r2SCAN with the coupling to phonons predicts that Ti3PN (Cmcm) has a Sommerfeld constant from r2SCAN with any spin-orbit coupling correction included of 5.83 mJ/(mol K²). r2SCAN with the coupling to phonons gives MgPd2 (Pnma) a Sommerfeld constant from r2SCAN with any spin-orbit coupling correction included of 1.55 mJ/(mol K²). r2SCAN with the coupling to phonons predicts that MgAg2In (Fm-3m) has a Sommerfeld constant from r2SCAN with any spin-orbit coupling correction included of 2.50 mJ/(mol K²). r2SCAN with the coupling to phonons gives Ba4CaMg3 (Pmmm) a Sommerfeld constant from r2SCAN with any spin-orbit coupling correction included of 24.16 mJ/(mol K²). r2SCAN with the coupling to phonons predicts that CuNiSc (Pnma) (spin-orbit: if heavy) has a Sommerfeld constant from r2SCAN with any spin-orbit coupling correction included of 5.35 mJ/(mol K²). Eliashberg theory (on r2SCAN's linear response, with PBEsol's spin-orbit correction) gives CdNaSn (Imm2) a Sommerfeld constant from r2SCAN with any spin-orbit coupling correction included of 3.04 mJ/(mol K²), a T_c (anisotropic Eliashberg, r2SCAN, any SOC correction included) of 2.3 K, an EPC constant λ of 0.88, a T_c from the isotropic Eliashberg equations using r2SCAN with any SOC correction applied of 2.2 K, a relative spread of the superconducting gap over the Fermi surface (r2SCAN, with any SOC correction) of 47 % and a defect-free London length λ_L calculated with r2SCAN, including the spin-orbit correction if any of 91 nm. Eliashberg theory (on r2SCAN's linear response, with PBEsol's spin-orbit correction) predicts that B2Mo2Ta (P4/mbm) has a Sommerfeld constant from r2SCAN with any spin-orbit coupling correction included of 9.53 mJ/(mol K²), a T_c (anisotropic Eliashberg, r2SCAN, any SOC correction included) of 9.9 K, an EPC constant λ of 0.78, a T_c (isotropic Migdal–Eliashberg) of 9.2 K, a relative spread of the superconducting gap over the Fermi surface (r2SCAN, with any SOC correction) of 46 % and a clean-limit London penetration depth of 57 nm. r2SCAN with the coupling to phonons gives NiScSi (Pnma) a Sommerfeld constant from r2SCAN with any spin-orbit coupling correction included of 4.17 mJ/(mol K²). r2SCAN with the coupling to phonons predicts that In3Se4 (Fd-3m) has a Sommerfeld constant from r2SCAN with any spin-orbit coupling correction included of 10.13 mJ/(mol K²). r2SCAN with the coupling to phonons predicts that Cu5Ge (R32) has a Sommerfeld constant from r2SCAN with any spin-orbit coupling correction included of 5.40 mJ/(mol K²). Eliashberg theory (on r2SCAN's linear response, with PBEsol's spin-orbit correction) gives rock-salt YBi (Fm-3m) a Sommerfeld constant from r2SCAN with any spin-orbit coupling correction included of 0.72 mJ/(mol K²), a T_c (anisotropic Eliashberg, r2SCAN, any SOC correction included) of 0.0 K, an EPC constant λ of 0.11, a T_c from the isotropic Eliashberg equations using r2SCAN with any SOC correction applied of 0.0 K, a λ_ep⟨(ħω)²⟩ in r²SCAN, including any correction for spin–orbit coupling of 23 meV² and an Allen–Dynes logarithmic average frequency of 12.1 meV. Eliashberg theory (on r2SCAN's linear response, with PBEsol's spin-orbit correction) gives CsSnTl3 (Cmcm) a Sommerfeld constant from r2SCAN with any spin-orbit coupling correction included of 5.05 mJ/(mol K²), a T_c (anisotropic Eliashberg, r2SCAN, any SOC correction included) of 0.4 K, an EPC constant λ of 0.51, a T_c (isotropic Migdal–Eliashberg) of 0.4 K, a defect-free London length λ_L calculated with r2SCAN, including the spin-orbit correction if any of 115 nm and a r2SCAN superconducting coherence length in the clean limit, including any spin-orbit correction of 1088 nm.